DFT results

Formula; Space group; Case; Theory; Remark; Result
4H-silicon carbide; -; Br atom occupying a C lattice site, 4H, hex. C site, net charge +3, 1E+20 defects/cc, excl. free-carrier scattering; r²SCAN + T-matrix and Boltzmann transport; this method missed its lab check on dopants that give free carriers; "average defect scattering rate of 2 THz phonons from mass contrast alone 0.49 ns⁻¹; average defect scattering rate of 3 THz phonons from mass contrast alone 3.2 ns⁻¹; average defect scattering rate of 4 THz phonons from mass contrast alone 16 ns⁻¹; average defect scattering rate of 6 THz phonons from mass contrast alone 260 ns⁻¹; average defect scattering rate of 8 THz phonons from mass contrast alone 110 ns⁻¹; average defect scattering rate of 12 THz phonons from mass contrast alone 66 ns⁻¹"
gas-phase dissociative electron attachment e⁻ + Ta(NtBu)Cl → TaCl + NtBu⁻; -; -; B2GP-PLYP-D3(BJ)//ωB97X-D3(BJ); "not checked against measurements; includes a large, rough spin-orbit shift; a ground state's spin is unsure; spin-contaminated"; reaction threshold energy from thermochemistry at 0 K 6.05 eV
wurtzite GaN containing 8.33 at.% gadolinium relative to total cations; -; (0001) film, biaxial strain ε = -2%, one Ga₄₄Gd₄N₄₈ quasirandom cell, no domain walls; r2SCAN meta-GGA; not checked against measurements; "stiffness coefficient C11 342 GPa; stiffness coefficient C12 155 GPa; stiffness coefficient C13 115 GPa; stiffness coefficient C33 367 GPa; stiffness coefficient C44 79 GPa"
step in which adsorbed CCH₂CH₂CO and adsorbed O react to give adsorbed CCHCH₂CO and adsorbed OH on Ru(0001); -; -; RPBE//rev-vdW-DF2; not checked against measurements; ΔrE for separately adsorbed species 0.86 eV
clean W(110) surface; -; "reaction [C5H7O2]* + HfCp(NMe2)3 → NMe2* + [C5H7O2]Hf(C5H5)(NMe2)2* (HfCp(NMe2)3 = (cyclopentadienyl)tris(dimethylamido)hafnium) at a full inhibitor layer of acetylacetone (enol) (bound by Hacac → C5H7O2* + ½ H2; 2.7 per nm²), surface cell area 1.48 nm²"; rev-vdW-DF2//r²SCAN+rVV10; "not checked against measurements; from a constrained structure, not a true saddle"; "transition-state energy relative to the separated reactants 4.07 eV; surface reaction barrier starting from the adsorbed state 4.75 eV"
clean Si(100)-p(2×2) with buckled dimers; -; "surface Si atom (bonded to 3 Si, and to C of the adsorbate; 0.3 Å below the adsorbate-free surface's top heavy atom) beside reacted AlMe2(OiPr) (split into C4H10AlO (on Si) and CH3 (on Si)), θ = 0.85 nm⁻²"; r²SCAN on r²SCAN+rVV10 geometries; other products may be lower; "ground-state partial charge on Si from Bader analysis 0.81 e; Bader charge on core-ionised Si, counting the hole's positive charge -0.62 e"
Ru substituting for Mo in free-standing monolayer 2H-MoTe₂; -; -; HSE06 hybrid DFT; "a hybrid suits the metal reservoir poorly; not checked against measurements"; E_f(q = 0), μ_Ru = μ(hcp Ru), μ_Mo = μ(bcc Mo) 0.87 eV
corundum (aluminum oxide); -; As atom occupying an Al lattice site, charge +2, atom: O with 1 As at 1.80 Å and 3 Al at 1.93 to 2.12 Å, 1.8 Å from the defect; HSE06 ΔSCF on r²SCAN geometries; such values missed their lab check; ΔEB(O 1s) relative to the perfect crystal 1.73 eV
Ag (silver); Fm3̄m, #225; adsorbed Cl* on the (111) facet, fcc-bound Cl at the A step (1 Ag_edge, 2 Ag_terrace), unreconstructed (557) vicinal with 14.1 Å wide terraces, step coverage 1 Cl per 8.6 Å; GGA-PBEsol; -; "Δz above the unrelaxed step-edge atoms 1.91 angstrom; lateral offset from the unrelaxed step edge toward the lower terrace -1.55 angstrom; d_min(Cl-Ag) 2.56 angstrom"
wurtzite Ga₀.₇₅Sc₀.₂₅N containing 25 at.% aluminum relative to total cations; -; zero stress, one Ga₂₄Sc₁₂Al₁₂N₄₈ special quasirandom structure (SQS); DFT-LDA; not checked against measurements; c-axis longitudinal speed of sound under open-circuit conditions 7.73 km s⁻¹
amorphous SiO₂ with 4.1 OH/nm²; -; "Mo(CO)6 adsorbed on a full inhibitor layer of pivalic acid (bound by tBuCOOH + OH* → C5H9O2* + H2O; 2.8 per nm²), surface cell area 1.45 nm²"; r²SCAN+rVV10; "not checked against measurements; one patch of a glass that a learned potential made; the slab has a lower form"; molecular adsorption energy (negative if bound) -0.55 eV
N(CH3)2 adsorbed on Mo(321); -; -; r²SCAN+rVV10//rev-vdW-DF2; the same calculation in rev-vdW-DF2 missed its lab check; formation energy relative to CH₄(g), NH₃(g) and H₂(g) 0.10 eV
the gas-phase dissociative electron attachment e⁻ + TaOF2 → TaOF + F⁻; -; -; ωB97M-V//ωB97X-D3(BJ); "not checked against measurements; spin-contaminated"; reaction threshold energy from thermochemistry at 0 K 3.32 eV
threefold-coordinated Ga atom with one dangling bond and three N neighbours, near the interface between SiO₂ and the polar faces of GaN; -; 0.7 Å into the GaN from interface 1, the Ga face, (0001), of GaN against SiO2, total charge 0, reaction: Ga-H + H′2 → Ga-H′ + HH′; r²SCAN+rVV10; "one path at one site in one model; an end point may not be fully relaxed; not checked against measurements"; EIS − [E(neutral passivated site) + E(H₂, gas)] 0.39 eV
M-phase (P21/c) HfO₂ (100) film with 6 layers of metal ions and vacuum on both sides; -; +1.5% in-plane biaxial strain, unpassivated; one-shot HSE06 on r²SCAN+rVV10 orbitals and geometries; "not checked against measurements; the k-mesh can miss a band edge"; electron affinity E_vac − EC (bulk EC, avg. of both faces) 3.01 eV
the gas-phase dissociative electron attachment e⁻ + GeCl3(OH) → GeCl3 + OH⁻; -; -; PBE0-D3(BJ)//ωB97X-D3(BJ); not checked against measurements; reaction threshold energy from thermochemistry at 0 K 2.39 eV